Calculated properties

| Crystal | Space group | System | Method | Remark | Result |
|---|---|---|---|---|---|
| amorphous indium gallium zinc oxide with an atomic ratio of In:Ga:Zn = 5:1:6 | - | Zn atom (bonded to 4 O; 2.49 Å from the defect) at an O vacancy holding two H (charge 0; as one H on metal and a hydroxyl; the missing O was bonded to 2 In and 1 Ga; nearest metals Ga at 1.9 Å, In at 2.3 Å, In at 2.5 Å, Zn at 3.2 Å and Zn at 3.8 Å) | r2SCAN | such values missed their lab check; a learned potential made the glass; it may ionize in a larger cell | ⁶⁷Zn NMR quadrupolar coupling parameter C_Q 25.1 MHz; electric-field-gradient (EFG) asymmetry η 0.76 |
| Ti2AlC | P6_3/mmc | phosphorus trapped by the titanium vacancy, 5 Ti and 7 Al around P, with one Al hop giving V_Al + Al_Ti | PBEsol on rescaled r²SCAN geometries | not checked against measurements; the lone vacancy reconstructs, with one Al atom moved from its own site to a site of Ti | binding energy of interstitial phosphorus to the vacancy excluding ZPE (positive for attraction) 2.90 eV; trapping energy of interstitial phosphorus at the vacancy (positive if trapping is favourable, including r2SCAN zero-point energy) 2.92 eV |
| α-cristobalite SiO2(101) surface with 4.9 single silanol groups per nm² | - | surface O atom (bonded to H and Si, and to Zr of the adsorbate; 0.1 Å above the adsorbate-free surface's top heavy atom) beside the adsorbed product of the step O-Zr(NMe2)3* + O → O-Zr(NMe2)2(NMeCH2)* + OH (earlier: Zr(NMe2)4 binds at O-H and loses NMe2 as HNMe2), adsorption density 0.61 nm⁻² | r²SCAN on r²SCAN+rVV10 geometries | the product may have lower forms | Q_Bader of O (ground state) -1.48 e; final-state partial charge on O from Bader analysis, including the charge of the core hole -0.90 e |
| surface reaction SiHCl3* → SiCl3* + H* on the (100) face of δ-Ni2Si (lattice axes ordered b < a < c) with Ni termination and 22.9 preadsorbed Ni per nm² | - | in-plane cell area 1.05 nm² | RPBE//rev-vdW-DF2 | the saddle is mainly another motion than the bond's breaking | ETS relative to the gas-phase reactant 0.06 eV |
| CdI2-type ZnBr2 on ZrSe2 in antiparallel AbC BaC stacking | - | stacking sequence read from the bottom up, capital letters denote anions, lattice-matched by strain | optB86b-vdW | not checked against measurements; sensitive to the choice of valence shells | E − E(AbC AcB) 10.88 meV per unit cell; vdW gap d_vdW (atomic plane to atomic plane) 3.211 angstrom |
| aqueous cleavage of the Si-H bond of SiH(NH2)2-H (a cluster model of hydrogen-rich nitride or polysilazane) by F⁻ | - | associative attack at 1 molar etchant, with 3 more water molecules included explicitly | B3LYP-D4/C-PCM | this method missed its lab check | free energy rise between the two structures that determine the ωB97M-V barrier (25 °C) 89.0 kJ/mol |
| Si(111) surface covered with adsorbed hydrogen | - | reaction SiH3CH3(g) + H* → SiH2CH3* + H2(g) (exchange with a surface group; the two bonds swap partners) at a surface Si atom, A = 1.15 nm² per surface cell | rev-vdW-DF2//r²SCAN+rVV10 | not checked against measurements | activation energy with respect to the adsorbed reactant 2.33 eV; energy of the transition state above the separated reactants 2.16 eV; reverse activation energy from the adsorbed products 2.46 eV; max(Ej − Ei) over all states i and later states j of the reaction path, including the desorbed state 2.33 eV |
| gas-phase oxidative addition Rh(C2H4)(acac) + N2H4 → Rh(C2H4)(acac)(NH2)2 | - | acac: acetylacetonate | ωB97X-D3(BJ) | - | Hirshfeld charge at the Rh center of the product 0.52 e |
| gas-phase complex formed between HfCl4 and CH3CH(CH3)OH before protolysis releases HCl and leaves Hf(CH3CH(CH3)O)Cl3 | - | singlet spin state | ωB97X-D3(BJ) | - | separation of the hydrogen and chlorine atoms between which the reaction forms a bond 2.65 angstrom; bond order (Mayer) of the H–Cl bond formed on going from reactants to products 0.02 |
| bond scission in (CH3)2NNH2* to give N(CH3)2* and NH2* on Rh(111) with a pre-existing CH2CHCH2 adlayer of density 3.0 nm⁻² | - | in-plane cell area 1.01 nm² | optB88-vdW//rev-vdW-DF2 | the same calculation in rev-vdW-DF2 missed its lab check on clean surfaces' barriers | activation energy from the adsorbed reactant 0.42 eV; transition-state destabilisation relative to the clean surface, both energies referenced to the gas (positive = less stable) 0.82 eV |
| an NbOI2-type monolayer of TiOI2 | - | relaxed from a polar start | r²SCAN+rVV10 | - | cell length along the metal-oxygen chain axis 3.810 angstrom; periodicity along the halogen-bridged axis 7.812 angstrom; dimerization of the metal atoms, long minus short metal–metal separation across the halogen bridges 0.001 angstrom |
| am-In2O3 | - | O atom (bonded to 3 In; 3.41 Å from the defect) at an O vacancy (charge +2; the missing O was bonded to 4 In; nearest metals In at 2.2 Å, In at 2.6 Å, In at 2.7 Å, In at 2.8 Å and In at 3.6 Å) | r2SCAN | not checked against measurements; a learned potential made the glass; includes a lasting rearrangement of the glass; without the cell's charged background, about 0.2 eV higher per unit of positive charge; with the core hole its sign may differ | initial-state O 1s core-level binding energy shift relative to the O average in the defect-free film -0.26 eV; change in the atom's initial-state O 1s binding energy on introducing the defect -0.01 eV |